* AsMgPSi (I212121), Sb_As defect, 1 out of 10: optB88-vdW calculated maximum bandgap in the neighbourhood of the Fermi energy 1.270 eV, calculated occupied-unoccupied gap 1.270 eV
* TlMnCl3 (thallium manganese trichloride) (Pnma), (010) surface, thickness t = 5.6 Å: PBEsol+DMFT long-time d-shell moment in the paramagnet (maximum over sites) 4.857 μ_B, largest instantaneous d-shell moment m_inst 4.871 μ_B
* Ge5Ni4SiSn2Sr4 (Cm): SevenNet-0 (machine-learned potential) K_0 67 GPa
* Bi2Li4Sr (R-3m), (11-20) surface, thickness t = 11.9 Å: DFT-r2SCAN ionization potential 4.05 eV
* CrIr3 (Pm-3m), vanadium-on-iridium substitution, 1 out of 24: DFT-r2SCAN near-Fermi-level density of states (DOS, window half-width ≈ 0.4 eV) 0.727 states/eV per atom, spin polarisation of the electronic states near the Fermi level 29.14 %, total magnetic moment per cell 12.49 μ_B, largest single-site spin moment (m_max) 2.494 μ_B
* InSbTe2 (P4/mmm), neutral Sb vacancy, 32-atom cell, from the pure elements: PET-OMat-S (machine-learned potential) E_f -0.63 eV
* CuIr4 (I4/m), (101) surface, thickness t = 12.8 Å: r2SCAN+SOC calculated bandgap energy 0.00 eV
* LaIrSn (P31m), Zn substituting for Sn, 1 in 9: DFT-HSE06 near-Fermi-level density of states (DOS, window half-width ≈ 0.4 eV) 0.481 states/eV per atom
* FeMn2Ni2Pd (P4mm), (110) surface, thickness t = 7.7 Å: r2SCAN+rVV10 (remark: doubtful: it includes the strain energy of another functional's geometry) E_surf 2.17 J m-2
* Sr2ScCuO6 (Fm-3m): SevenNet-0 (machine-learned potential) volume 12.6 Å³/atom
* MgZr2N3 (Pnma), (001) surface, 9.5 Å film: HSEsol (remark: doubtful: it includes the strain energy of another functional's geometry) E_surf 2.67 J m-2
* Al3Ga2La3O14Sn (P321): SCAN (remark: doubtful: it includes the strain energy of another functional's geometry) enthalpy of formation -3.11 eV atom⁻¹
* Hg2InRbTe4 (I222), (010) surface, thickness t = 4.4 Å: HISS+SOC calculated bandgap energy 2.86 eV
* Mg3Pd12Al (P4/mmm): DFT-r2SCAN a-axis lattice constant 3.932 angstrom, c lattice constant 15.54 angstrom
* ScAg8 (I4/mmm): PET-OMat-S (machine-learned potential) VRH shear modulus G 20.95 GPa, isotropic Young's modulus in the Voigt–Reuss–Hill (VRH) scheme 58.19 GPa, elastic stiffness coefficient c11 120.6 GPa, elastic stiffness coefficient c12 55.61 GPa, elastic stiffness coefficient c13 83.15 GPa, elastic stiffness coefficient c33 102.3 GPa
* C2FeY2 (C2/m), V_Y^{0} defect (5-fold site), 30-atom simulation cell, with respect to the elemental phases: DFT-HSE06 (remark: doubtful: it includes the strain energy of another functional's geometry) E_f 5.01 eV
* AsCa2H (P4/nmm), (100) surface, thickness t = 8.7 Å: N12 E_surf 0.62 J m-2
* Al2Br2I4Sn (P1): r2SCAN+D3(BJ) volume 38.4 Å³/atom
* Ga6PSb5 (P3m1), Sb_i^{0} defect, 36-atom simulation cell, with respect to the elemental phases: DFT-r2SCAN E_f 1.77 eV
* Ag2Ca2LaTe6Y (C2/m): DFT-r2SCAN volume 31.1 Å³/atom
* Ga5In3S4Se4 (Pm), atomically thin sheet, 2 ML: PBEsol+D3 calculated bandgap energy 1.42 eV
* GaLaSe2 (C2), Se_Ga^{0} defect, 32-atom simulation cell, with respect to the elemental phases: DFT (LDA) (remark: doubtful: it includes the strain energy of another functional's geometry) E_f 1.37 eV
* Al9Cu4Ni2 (P-3m1), Fe_Ni defect, 1 out of 6: DFT-PBEsol substitution energy 0.34 eV
* As6GaIn7P2 (Pmm2), V_As^{0} defect (site 3 of 4), 32 atoms per supercell: DFT-HSE06 calculated maximum bandgap in the neighbourhood of the Fermi energy 0.542 eV, calculated occupied-unoccupied gap 0.000 eV
* IrO6W (Fm-3m): DFT-HSE06 near-Fermi-level density of states (DOS, window half-width ≈ 0.4 eV) 0.461 states/eV per atom
* AgIn2PSe2 (I-4m2), (100) surface, 8.4 Å film: DFT-HSE06 calculated direct band gap 0.578 eV
* Cs2NH5 (Cm), (010) surface, 10.9 Å film: DFT-r2SCAN ionization potential 3.22 eV
* FrSnTe3 (P-1): HSEsol calculated bandgap energy 1.47 eV
* N2S2SiV2 (P-6m2), (11-20) surface, thickness t = 7.5 Å: DFT (LDA) ionization potential 5.65 eV
* AlCNbZr (P-3m1): DFT-r2SCAN calculated bandgap energy 0.00 eV
* HfS2Se2Ta (Cm): HSE06+D3(BJ) near-Fermi-level density of states (DOS, window half-width ≈ 0.4 eV) 0.260 states/eV per atom
* quadruple perovskite Cu3EuMn4O12, Fe_Mn defect, 1 out of 8: DFT-PBEsol (remark: not the ground state) near-Fermi-level density of states (DOS, window half-width ≈ 0.4 eV) 0.621 states/eV per atom, spin polarisation of the electronic states near the Fermi level 47.09 %, total magnetic moment per cell 29.56 μ_B, largest single-site spin moment (m_max) 6.243 μ_B